Calculated properties

| formula | case | method | remark | smallest Ti-Ti separation within the cluster [angstrom] | shortest distance to a surface O atom [angstrom] | net Bader charge of the cluster [e] | cluster net spin magnetic moment from Hirshfeld analysis [Bohr magnetons] | metal–support adhesion energy of the whole cluster, with the free cluster held in its adsorbed shape (positive if bound) [eV] |
|---|---|---|---|---|---|---|---|---|
| Ti_4 adsorbed on TMS-functionalized α-cristobalite SiO₂(101) (2.4 O-TMS and 2.4 OH groups per nm²) | lowest in energy among the heaped or upright isomers | r²SCAN+rVV10 | may include a change of the surface itself; an atom lies within the surface | 2.09 | 2.10 | 2.44 | 1.7 | 3.66 |